Computed values

Q: What does PBEsol give for the (010) ZnRh2Y2 surface (C2/c) (5.3 Å thick film)?
A: The workfunction is 3.2 eV.

Q: What does HSE06 give for the (100) Cu3Pt surface (I4/mmm) (5.6 Å thick film)?
A: The workfunction is 4.7 eV.

Q: What does PBEsol give for the (001) Ga4NiCa surface (Pmma) (6.8 Å thick film) (remark: doubtful)?
A: The workfunction is 3.5 eV.

Task: estimate the r2SCAN result for the (11-20) AuScSi surface (P-6m2) (8.4 Å thick film).
Answer: workfunction 4.3 eV